Simulation summary

Formula  Symmetry  Method  Result
RbLa2CuSe3S  Cmcm  HSE06 hybrid DFT  calculated band gap 1.85 eV
Ba3BiAs  Cmmm  r²SCAN+rVV10  N(E_F) including spin-orbit coupling 0.03 per eV per atom
Sr2Rh4AuSn3  P-4m2  r2SCAN meta-GGA  mean Bader effective charge Q_B of Sr 1.43 e; mean Bader effective charge Q_B of Rh -0.79 e; mean Bader effective charge Q_B of Au -0.60 e; mean Bader effective charge Q_B of Sn 0.29 e
Y5Ir4Ge10  P4/mbm  r2SCAN meta-GGA  number of 4d electrons per yttrium atom in filled states 2.1; band center ε_4d − E_F of occupied Y states -2.91 eV; number of 5d electrons per iridium atom in filled states 8.1; band center ε_5d − E_F of occupied Ir states -3.27 eV; number of 4s electrons per germanium atom in filled states 1.4; band center ε_4s − E_F of occupied Ge states -9.01 eV